Calculated properties

Formula, Symmetry, System, Functional, Remark, Phonon thermal conductivity at 200 K [W/(m·K)], Phonon thermal conductivity at 400 K [W/(m·K)], Phonon thermal conductivity at 600 K [W/(m·K)]
3C-SiC, F-43m, "Pd on C's site, charge +2, no free-carrier scattering, 1e20 defects/cm³", HSE06 (partly with r2SCAN force constants) + T-matrix and Boltzmann transport, "the same calculation in r2SCAN missed its lab check on dopants that give free carriers; the defect's scattering is probably a little low; may not be converged in the phonon mesh; from a small supercell, whose images affect the defect strongly", 246, 168, 126